DFT-r2SCAN gives a (110) slab of GaCuTeSe (Cc) a surface energy per unit area of 0.4 J/m2.
r2SCAN+rVV10 gives a (130) slab of IrCo₂ (Cmcm) a surface energy per unit area of 2.6 J/m2.
DFT-r2SCAN predicts that a (201̄) slab of Cu₄Y₄K₂Se₉ (C2/m) has a surface energy per unit area of 0.4 J/m2.
DFT-r2SCAN gives a (110) slab of ZnHg₂S₃ (Cmc2₁) a surface energy per unit area of 0.3 J/m2.